First-principles data

We ran rev-vdW-DF2 on the reaction CHOH* → CH* + OH* on Rh(100) (remark: not checked against measurements) and found that its reaction energy E$_{rxn}$, non-interacting separate adsorbates is -0.92 eV. We ran rev-vdW-DF2 on CFO* → CF* + O* on Ru(0001) with 9.8 × 10¹⁴ O atoms/cm² present beforehand (1.02 nm² surface supercell) (remark: not checked against measurements) and found that its reaction energy E$_{rxn}$, non-interacting separate adsorbates is 0.09 eV. When the etch step (*Ge)2(*GeBr)GeBr + F(g) → (*Ge)2GeBrF + *GeBr• (F• breaking the Ge-Ge dimer bond) on Br-terminated Ge(100)-(2×1), one Br per dimer atom (surface unit cell of 1.28 nm²) is calculated with HSE06-D3(BJ)//r2SCAN+rVV10 (remark: not checked against measurements), the energy of the product relative to the separated reactants is -2.56 eV and the minimum ΔE$_{rxn}$ over the sites sampled (separated reactants → product) is -2.98 eV. We ran rev-vdW-DF2 on the reaction Al(N(CH$_{3}$)$_{2}$)2I* → Al(N(CH$_{3}$)$_{2}$)2* + I* on Al-terminated D023-ZrAl$_{3}$(110) (remark: this method puts whole depositions too far uphill) and found that its reaction energy E$_{rxn}$, non-interacting separate adsorbates is -0.08 eV. When splitting of Hf(NH$_{2}$)Br* into HfBr* + NH$_{2}$* on the mixed hafnium/nitrogen-terminated HfN(100) surface is calculated with rev-vdW-DF2 (remark: this method puts whole depositions too far uphill), the reaction energy E$_{rxn}$, non-interacting separate adsorbates is 1.46 eV. When Ir(100): cyclo[CH$_{2}$CH$_{2}$CH$_{2}$CH$_{2}$CH$_{2}$CH]* → cyclo[CH$_{2}$CH$_{2}$CH$_{2}$CH$_{2}$CHCH]* + H* is calculated with rev-vdW-DF2 (remark: not checked against measurements), the reaction energy E$_{rxn}$, non-interacting separate adsorbates is -0.59 eV. We ran optB88-vdW//rev-vdW-DF2 on the reaction Cu(dmap)* → Cu* + dmap* on Al/Cu-terminated η2-CuAl(001) (axes b < c < a) (dmap: 1-dimethylamino-2-propoxide) (remark: this method puts whole depositions too far uphill) and found that its reaction energy E$_{rxn}$, non-interacting separate adsorbates is -0.05 eV.